We ran GGA-PBEsol on PtAl4Ga (P4/mmm) (remark: without LO-TO splitting) and found that its highest Γ-point phonon frequency is 330 1/cm.

We ran DFT-LDA on intermetallic MoNi (Pmma) (remark: doubtful) and found that its Fermi-surface average of vF is 3.348 10⁵ m/s.

When Si7C (P-4m2) (-0.8% biaxial strain in the (110) plane) is calculated with r2SCAN meta-GGA (remark: without LO-TO splitting), the highest Γ-point phonon frequency is 593 1/cm.

We ran HSE06 hybrid DFT on InGaP2O8 (C2) and found that its calculated bandgap is 5.7 eV.

When C2N2 (Pbca) is calculated with rVV10, the softest optical mode frequency at q = 0 (negative if unstable) is 45.25 1/cm.

We ran GGA-PBEsol on intermetallic Y2VCu3 (R-3m) and found that its ΔHf is 0.0 eV per atom.

We ran GGA-PBEsol on rock-salt magnesium selenide (Fm-3m) and found that its lattice thermal conductivity at room temperature, averaged over x, y and z is 12.34 W/mK and its isotropic average of the lattice thermal conductivity tensor at room temperature in the absence of isotopic disorder is 12.71 W/mK.

We ran GGA-PBEsol on ordered Mg0.5Cd0.25Zn0.25Se (Cm) (-1.6% biaxial strain in the (001) plane) and found that its static dielectric constant ε0 is 9.

We ran GGA-PBEsol on LiSc2TaO6 (P21/c) (remark: doubtful: two programs disagree under PBEsol) and found that its hole effective mass mh* harmonically averaged over directions is 3.390 mₑ.

When barium iridium phosphide (BaIr2P2) (I4/mmm) is calculated with MS2, the ΔHf is -0.8 eV per atom.

When cadmium indium antimonide (Cd9InSb2) (P-3m1) is calculated with GGA-PBEsol (remark: without LO-TO splitting), the highest Γ-point phonon frequency is 152 1/cm.

When In2CH2 (P-3m1) is calculated with TM, the electron effective mass is 0.45 mₑ.

When ordered ZnSe0.5S0.5 (P-4m2) (1 + 1 superlattice) is calculated with GGA-PBEsol (remark: doubtful: two programs disagree under PBEsol), the c-axis κ_lat at room temperature is 17.02 W/mK.

When MgHgSi2As3P (P1) is calculated with GGA-PBEsol, the softest optical mode frequency at q = 0 (negative if unstable) is 44.28 1/cm.

When BaLaScHfO6 (R3) is calculated with r²SCAN+D3(BJ) (remark: doubtful: the cell and its end members may not have kept one structure), the ΔE_mix vs. R3 BaLa2HfO6 and R3 BaSc2HfO6 is -12.01 meV per atom.

We ran GGA-PBEsol on intermetallic TiNi2Ga (P4/mmm) and found that its elastic modulus C13 is 141.3 GPa, its elastic modulus C33 is 239.0 GPa, its elastic modulus C44 is 69.06 GPa, its direction-averaged Drude plasma frequency is 3.936 eV, its Drude plasma frequency for light polarized in the basal plane is 4.128 eV and its unscreened plasma frequency along c is 3.522 eV.